Simulation summary

Formula, Symmetry, Case, Theory, Remark, Net moment [μB/atom]
CoHf8RhZn2, I4/mmm, -, optB88-vdW, -, 0.04
cubic cesium sodium iron chloride, -, applied [001]–[110] shear of +0.75%, revTPSS, -, 0.50
CrFe4Pd, F-43m, -, DFT-PBEsol, doubtful, 1.00
Mn3SnAs, P-4m2, -, DFT-r2SCAN, -, 0.00
NaGdSe2, R-3m, -0.8% biaxial strain in the (0001) plane, DFT-PBEsol, -, 1.75
corundum-type divanadium trioxide, -, -3.6% equibiaxial strain in (10-10), DFT-r2SCAN, -, 0.80
Au3Nb2V2, P3m1, -, PBEsol+SOC, not the ground state, 0.18
Ag3Ti2, C2/m, -, DFT-HSE06, -, 0.74
Ti2PtAu, P4/mmm, on the lattice of Ti2PtPd, DFT-HSE06, -, 0.46
InMn, P6/mmm, "uniaxial strain ∥ [11-20]: +2%, transverse dimensions constant", optB86b-vdW, -, 1.60
CuNiRu, P4mm, -, DFT-HSE06, doubtful: it relaxed to a cell whose proportions differ from the given one's by over 8%, 0.91
C2HfN2V3, P3m1, using the HfTa3C2N2 cell parameters, DFT-r2SCAN, -, 0.44
Mn3Pt, Pm-3m, -, MGGAC, -, 2.57
BrSeV, P21/m, -, HISS, -, 0.67
Mg3Pt6CoNi2, C2/m, -, SOGGA, -, 0.31
MnPtO3, R-3, -, vdW-DF-cx, -, 0.00
Al2Mn3Zr, P4/mmm, -, DFT-PBEsol, doubtful: it relaxed to a cell whose proportions differ from the given one's by over 8%, 0.79
Co4NbNi, F-43m, using the NbIrCo4 cell parameters, DFT-PBEsol, -, 0.73
AlPt2V, Fm-3m, -, AM05, -, 0.44
AlFeNiTa, F-43m, -, mBEEF, -, 0.50
paramontroseite vanadium(IV) oxide, -, -, DFT-PBEsol, -, 0.33
copper(II) metasilicate, Pmma, -1.5% axial strain in the [010] direction, rev-vdW-DF2+U, not the ground state, 0.20
Rb2VCl3F, Immm, +0.8% uniaxial strain along [001], PBEsol+U, not the ground state, 0.43
CFe6Ga2, P4/mmm, -, DFT-HSE06, -, 1.83